Hg2SeS [P-4m2, tetragonal] (2 + 2 superlattice) was studied in CHGNet 0.3.0 (machine-learned potential), where its G_VRH equals 4.61 GPa, its Hill Young's modulus EH equals 13.39 GPa, its VRH Poisson's ratio equals 0.453, its vL (polycrystal) equals 2.688 km/s, its polycrystalline transverse sound velocity equals 0.790 km/s and its θD from elastic constants equals 87.46 K.

Within r2SCAN meta-GGA, Si2SnGe [P-4m2, tetragonal] (2 + 2 superlattice) is found to have a G_VRH of 50.68 GPa, a Hill Young's modulus EH of 123.3 GPa, a VRH Poisson's ratio of 0.217, a theoretical Vickers hardness (Hv, empirical model) of 7.652 GPa, a vL (polycrystal) of 5.742 km/s and a polycrystalline transverse sound velocity of 3.452 km/s.

Within PET-OMAD-S (machine-learned potential), Cd2SeS [P3m1] (1 + 1 superlattice) is found to have a G_VRH of 15.36 GPa, a Hill Young's modulus EH of 42.14 GPa, a VRH Poisson's ratio of 0.372, a vL (polycrystal) of 3.777 km/s, a polycrystalline transverse sound velocity of 1.705 km/s and a θD from elastic constants of 192.3 K.

intermetallic ZnCoPd6 [P-6m2, hexagonal] (1 + 1 superlattice) was studied in SevenNet-l3i5 (machine-learned potential), where its G_VRH equals 38.25 GPa, its Hill Young's modulus EH equals 106.8 GPa, its max. Γ phonon freq. (computed cell) equals 219.8 1/cm, its VRH Poisson's ratio equals 0.396, its vL (polycrystal) equals 4.552 km/s and its polycrystalline transverse sound velocity equals 1.888 km/s.

Within SevenNet-0 (machine-learned potential), intermetallic NbTaGa [P63/mmc, hexagonal] is found to have a G_VRH of 22.85 GPa, a Hill Young's modulus EH of 65.56 GPa, a second-order elastic constant C11 of 204.7 GPa, a second-order elastic constant C12 of 175.2 GPa, a second-order elastic constant C13 of 119.0 GPa and a second-order elastic constant C33 of 265.8 GPa.

Within EAM (force field), intermetallic PdAg4 [Immm, orthorhombic] is found to have a G_VRH of 34.35 GPa, a Hill Young's modulus EH of 93.20 GPa, a max. Γ phonon freq. (computed cell) of 174.5 1/cm, a VRH Poisson's ratio of 0.356, a vL (polycrystal) of 3.775 km/s and a polycrystalline transverse sound velocity of 1.783 km/s.

Within MACE-MPA-0 (machine-learned potential), intermetallic Zn4Ga2MgAl [C2/m, monoclinic] (1 + 1 superlattice) is found to have a G_VRH of 7.39 GPa, a Hill Young's modulus EH of 21.26 GPa, a VRH Poisson's ratio of 0.438, a vL (polycrystal) of 3.475 km/s, a polycrystalline transverse sound velocity of 1.157 km/s and a θD from elastic constants of 152.4 K.

Mg4RhNiAuAg [P3m1] (3 + 3 superlattice) was studied in PET-OMat-S (machine-learned potential), where its G_VRH equals 23.15 GPa, its Hill Young's modulus EH equals 63.65 GPa, its VRH Poisson's ratio equals 0.375, its vL (polycrystal) equals 4.021 km/s, its polycrystalline transverse sound velocity equals 1.799 km/s and its θD from elastic constants equals 238.0 K.

HfZrTiAlN [Amm2, orthorhombic] (1 + 1 superlattice) was studied in PET-OMat-S (machine-learned potential), where its G_VRH equals 85.45 GPa, its Hill Young's modulus EH equals 211.6 GPa, its max. Γ phonon freq. (computed cell) equals 526.4 1/cm, its VRH Poisson's ratio equals 0.238, its vL (polycrystal) equals 5.807 km/s and its polycrystalline transverse sound velocity equals 3.405 km/s.

the iridium germanide IrGe [P63/mmc, hexagonal] was studied in PET-MAD-S 1.6 (machine-learned potential), where its G_VRH equals 86.71 GPa, its Hill Young's modulus EH equals 226.3 GPa, its second-order elastic constant C11 equals 267.8 GPa, its second-order elastic constant C12 equals 189.9 GPa, its second-order elastic constant C13 equals 83.70 GPa and its second-order elastic constant C33 equals 505.8 GPa.

RbBrF [I4/mmm] was studied in PET-MAD-S 1.6+D3(BJ) (machine-learned potential), where its G_VRH equals 10.03 GPa, its Hill Young's modulus EH equals 26.47 GPa, its second-order elastic constant C11 equals 36.87 GPa, its second-order elastic constant C12 equals 16.51 GPa, its second-order elastic constant C13 equals 11.98 GPa and its second-order elastic constant C33 equals 72.08 GPa.

Within PET-MAD-S 1.6 (machine-learned potential), intermetallic Sr2HgSn [P4/mmm, tetragonal] is found to have a G_VRH of 36.00 GPa, a Hill Young's modulus EH of 83.20 GPa, a second-order elastic constant C11 of 90.39 GPa, a second-order elastic constant C12 of 20.53 GPa, a second-order elastic constant C13 of 7.73 GPa and a second-order elastic constant C33 of 109.7 GPa.